gas-phase reaction SnHCl3 → SnCl3 + H by a collision-limit estimate on PBE0-D3(BJ) (remark: not checked against measurements) → log10 of an upper bound on the high-pressure rate constant in s⁻¹ at 200 °C -13.8, log10 of an upper bound on the high-pressure rate constant in s⁻¹ at 300 °C -8.5, log10 of an upper bound on the high-pressure rate constant in s⁻¹ at 400 °C -4.7
gas-phase reaction HfCp2Br2 → HfCp2Br + Br by a collision-limit estimate on ωB97M(2)//PBE0-D3(BJ) (remark: not checked against measurements) → log10 of an upper bound on the high-pressure rate constant in s⁻¹ at 200 °C -25.6, log10 of an upper bound on the high-pressure rate constant in s⁻¹ at 300 °C -18.1, log10 of an upper bound on the high-pressure rate constant in s⁻¹ at 400 °C -12.9
gas-phase reaction [MoCl4]2 → 2 MoCl4 by a collision-limit estimate on PBE0-D3(BJ) (remark: not checked against measurements; a ground state's spin is unsure; at the collision or kT/h limit) → log10 of an upper bound on the high-pressure rate constant in s⁻¹ at 300 °C 13.1
gas-phase reaction BMe2(O2CH) → BMe2 + O2CH by a collision-limit estimate on ωB97M-V//PBE0-D3(BJ) (remark: not checked against measurements) → log10 of an upper bound on the high-pressure rate constant in s⁻¹ at 200 °C -41.4, log10 of an upper bound on the high-pressure rate constant in s⁻¹ at 300 °C -30.6, log10 of an upper bound on the high-pressure rate constant in s⁻¹ at 400 °C -23.0
gas-phase reaction ZnH(OH) → ZnH + OH by a collision-limit estimate on ωB97M-V//PBE0-D3(BJ) (remark: not checked against measurements) → log10 of an upper bound on the high-pressure rate constant in s⁻¹ at 200 °C -30.0, log10 of an upper bound on the high-pressure rate constant in s⁻¹ at 300 °C -21.8, log10 of an upper bound on the high-pressure rate constant in s⁻¹ at 400 °C -16.0
gas-phase reaction Cu(dmap) → Cu + dmap, dmap: 1-dimethylamino-2-propoxo by a collision-limit estimate on PBE0-D3(BJ) (remark: not checked against measurements) → log10 of an upper bound on the high-pressure rate constant in s⁻¹ at 200 °C -12.4, log10 of an upper bound on the high-pressure rate constant in s⁻¹ at 300 °C -7.2, log10 of an upper bound on the high-pressure rate constant in s⁻¹ at 400 °C -3.6
gas-phase reaction Sn(iPr)(NMe2)3 → Sn(NMe2)3 + iPr by a collision-limit estimate on ωB97M-V//PBE0-D3(BJ) (remark: not checked against measurements) → log10 of an upper bound on the high-pressure rate constant in s⁻¹ at 200 °C -5.8, log10 of an upper bound on the high-pressure rate constant in s⁻¹ at 300 °C -1.2, log10 of an upper bound on the high-pressure rate constant in s⁻¹ at 400 °C 2.0
gas-phase reaction HfCl(OH)3 → Hf(OH)3 + Cl by a collision-limit estimate on ωB97M(2)//PBE0-D3(BJ) (remark: not checked against measurements) → log10 of an upper bound on the high-pressure rate constant in s⁻¹ at 200 °C -40.2, log10 of an upper bound on the high-pressure rate constant in s⁻¹ at 300 °C -30.4, log10 of an upper bound on the high-pressure rate constant in s⁻¹ at 400 °C -23.5
gas-phase reaction CdMe2 → CdMe + Me by a collision-limit estimate on CCSD(T)//PBE0-D3(BJ) (remark: not checked against measurements) → log10 of an upper bound on the high-pressure rate constant in s⁻¹ at 200 °C -11.0, log10 of an upper bound on the high-pressure rate constant in s⁻¹ at 300 °C -5.9, log10 of an upper bound on the high-pressure rate constant in s⁻¹ at 400 °C -2.3
the gas-phase reaction Bi(NCO)3 → Bi(NCO)2 + NCO by a collision-limit estimate on CCSD(T)//PBE0-D3(BJ) (remark: not checked against measurements) → log10 of an upper bound on the high-pressure rate constant in s⁻¹ at 200 °C -13.6, log10 of an upper bound on the high-pressure rate constant in s⁻¹ at 300 °C -7.9, log10 of an upper bound on the high-pressure rate constant in s⁻¹ at 400 °C -3.9
gas-phase reaction Ru(C4H6)(CO)3 → Ru(CO)3 + butadiene, C4H6: butadiene by a collision-limit estimate on CCSD(T)//PBE0-D3(BJ) (remark: not checked against measurements) → log10 of an upper bound on the high-pressure rate constant in s⁻¹ at 200 °C -10.5, log10 of an upper bound on the high-pressure rate constant in s⁻¹ at 300 °C -5.1, log10 of an upper bound on the high-pressure rate constant in s⁻¹ at 400 °C -1.3
gas-phase reaction Ti(NMe2)3(O2CH) → Ti(NMe2)3 + O2CH by a collision-limit estimate on ωB97M(2)//PBE0-D3(BJ) (remark: not checked against measurements) → log10 of an upper bound on the high-pressure rate constant in s⁻¹ at 200 °C -36.1, log10 of an upper bound on the high-pressure rate constant in s⁻¹ at 300 °C -26.4, log10 of an upper bound on the high-pressure rate constant in s⁻¹ at 400 °C -19.6
the gas-phase reaction ZrCp2(NH2)2 → ZrCp2(NH2) + NH2 by a collision-limit estimate on CCSD(T)//PBE0-D3(BJ) (remark: not checked against measurements) → log10 of an upper bound on the high-pressure rate constant in s⁻¹ at 200 °C -18.7, log10 of an upper bound on the high-pressure rate constant in s⁻¹ at 300 °C -12.4, log10 of an upper bound on the high-pressure rate constant in s⁻¹ at 400 °C -7.9
gas-phase reaction [Ag(NH2)]2 → 2 Ag(NH2) by a collision-limit estimate on r2SCAN-D4//PBE0-D3(BJ) (remark: not checked against measurements) → log10 of an upper bound on the high-pressure rate constant in s⁻¹ at 200 °C -1.4, log10 of an upper bound on the high-pressure rate constant in s⁻¹ at 300 °C 1.9, log10 of an upper bound on the high-pressure rate constant in s⁻¹ at 400 °C 4.3
gas-phase reaction InCl2(OMe) → InCl2 + OMe by a collision-limit estimate on PBE0-D3(BJ) (remark: not checked against measurements) → log10 of an upper bound on the high-pressure rate constant in s⁻¹ at 200 °C -10.2, log10 of an upper bound on the high-pressure rate constant in s⁻¹ at 300 °C -5.2, log10 of an upper bound on the high-pressure rate constant in s⁻¹ at 400 °C -1.7
gas-phase reaction Rh(thd)(C2H4)2 → Rh(thd)(C2H4) + C2H4, thd: 2,2,6,6-tetramethyl-3,5-heptanedionato by a collision-limit estimate on ωB97M(2)//PBE0-D3(BJ) (remark: not checked against measurements) → log10 of an upper bound on the high-pressure rate constant in s⁻¹ at 200 °C -1.5, log10 of an upper bound on the high-pressure rate constant in s⁻¹ at 300 °C 2.1, log10 of an upper bound on the high-pressure rate constant in s⁻¹ at 400 °C 4.6